Computed values

crystal, space group, case, theory, result
Pb2ZrTiO6, Amm2, -, DFT (PBEsol), longest distance from Pb to its first shell of neighbours 2.978 Å
Pb4Cd4S7Se, Cm, +2.4% uniaxial strain along [001], DFT (PBEsol), longest distance from Pb to its first shell of neighbours 3.378 Å; mean transverse strain -0.578 %
orthorhombic BaPbZr2O6, "Pmm2, #25", -, DFT (PBE), longest distance from Pb to its first shell of neighbours 2.558 Å
orthorhombic SrPbTi2O6, "Amm2, #38", biaxially strained by -2% in the (001) plane, DFT (PBEsol), longest distance from Pb to its first shell of neighbours 2.463 Å; strain normal to the (001) plane 6.325 %
orthorhombic Sr2PbO4, "Pbam, #55", uniaxially strained by -1.5% along [100], DFT (PBEsol), longest distance from Pb to its first shell of neighbours 2.291 Å; mean transverse strain 0.468 %
Pb2LaNbO6, C2/m, -0.5% biaxial strain in the (010) plane, DFT (PBE), longest distance from Pb to its first shell of neighbours 2.546 Å; strain normal to the (010) plane 0.406 %
monoclinic PbSi2, "C2/m, #12", biaxially strained by -1.6% in the (001) plane, DFT (PBE), longest distance from Pb to its first shell of neighbours 2.956 Å; strain normal to the (001) plane 1.267 %
orthorhombic PbTiO3, "Amm2, #38", biaxially strained by +1.5% in the (001) plane, DFT (PBE), longest distance from Pb to its first shell of neighbours 2.645 Å; strain normal to the (001) plane -0.972 %
monoclinic ordered PbS0.5Se0.5, "P21/m, #11", uniaxially strained by +2.4% along [001], DFT (PBE), longest distance from Pb to its first shell of neighbours 3.137 Å; mean transverse strain -0.775 %
orthorhombic PbBr2, "Cmce, #64", biaxially strained by +1% in the (001) plane, rev-vdW-DF2, longest distance from Pb to its first shell of neighbours 3.066 Å
orthorhombic CaPb2Zr3O9, "Amm2, #38", -, DFT (PBEsol), longest distance from Pb to its first shell of neighbours 2.335 Å
α-PbF2, -, biaxially strained by -0.5% in the (010) plane, DFT (PBEsol), longest distance from Pb to its first shell of neighbours 2.610 Å; strain normal to the (010) plane 0.433 %
orthorhombic Pt10PbSnSi2, "Pmmm, #47", -, DFT (PBEsol), longest distance from Pb to its first shell of neighbours 2.917 Å
orthorhombic CsPbClI2, "Pmmm, #47", under 4 GPa pressure, DFT (PBE), longest distance from Pb to its first shell of neighbours 2.723 Å; change in volume -16.53 %
ZrPbSi2O8, Pmmm, -, DFT (PBE), longest distance from Pb to its first shell of neighbours 2.137 Å
orthorhombic Sn2PbSi, "Pmm2, #25", uniaxially strained by +2.25% along [010], DFT (PBEsol), longest distance from Pb to its first shell of neighbours 2.869 Å; mean transverse strain -0.669 %
orthorhombic Pb2BiNbO6, "Pmm2, #25", under 4 GPa pressure, r2SCAN+rVV10, longest distance from Pb to its first shell of neighbours 2.785 Å; change in volume -5.873 %
orthorhombic Li2In3Sn2Pb, "Pmmm, #47", biaxially strained by +1.5% in the (001) plane, DFT (PBE), longest distance from Pb to its first shell of neighbours 3.336 Å; strain normal to the (001) plane -2.733 %
orthorhombic BaPbTi2O6, "Pmm2, #25", uniaxially strained by -2% along [001], DFT (PBEsol), longest distance from Pb to its first shell of neighbours 2.801 Å; mean transverse strain 0.430 %
orthorhombic Cs2PbO3, "Cmcm, #63", -, DFT (PBEsol), longest distance from Pb to its first shell of neighbours 2.196 Å
orthorhombic BaPb2Zr3O9, "Amm2, #38", uniaxially strained by +1% along [100], DFT (PBEsol), longest distance from Pb to its first shell of neighbours 2.355 Å; mean transverse strain -0.242 %
orthorhombic BaPbHfZrO6, "Pmmm, #47", -, DFT (PBEsol), longest distance from Pb to its first shell of neighbours 2.937 Å
orthorhombic PbZrO3, "Amm2, #38", -, r2SCAN meta-GGA, longest distance from Pb to its first shell of neighbours 2.653 Å